Zr2TiGa2 [P4/mbm] by r²SCAN → lattice constant a 7.064 Å, lattice constant c 3.806 Å, density 6.466 g/cm³, mean distance to the nearest neighbour 2.656 Å, shortest distance between two atoms 2.500 Å
Ti4AuC2Sb (11-20) [P-6m2], film 7.8 angstroms in thickness by MVS → work function 3.89 eV
MgAl2S2Se2 [P1] by TASK (remark: doubtful) → hole mass (harmonic mean over directions) 1.780 m_e
Ba2GeTe4 [P2_1/m] by r²SCAN → density 5.234 g/cm³, mean distance to the nearest neighbour 2.849 Å, lattice constant a 7.748 Å, lattice constant b 7.704 Å, lattice constant c 9.601 Å, β of the conventional cell 108.3 °